First-principles data

DFT-r2SCAN run on Cu2HfTe3 (copper hafnium telluride) [C2/m], V(Cu) (q = 0) defect, site 4i at 0.29 0 0.58, Cu-rich finished: formation energy before relaxation = 0.02 eV
DFT-r2SCAN run on Ti5FeNi4 intermetallic [P4/mmm], V(Fe) (q = 0) defect, Fe-rich (remark: Another defect let the crystal relax to a form that is 6 meV per atom lower, so the crystal may be unstable, though in a metal so small a gain may come from the sampling of k-points) finished: formation energy before relaxation = 1.49 eV, net magnetic moment change Δμ = 1.6 μB